crystal, symmetry, case, method, average DOS within approximately ±0.4 eV of the Fermi level [states/eV per atom]
Ag15In4Sn, P4/mmm, "neutral In vacancy (site 1 of 2), 40-atom cell", BEEF-vdW, 0.305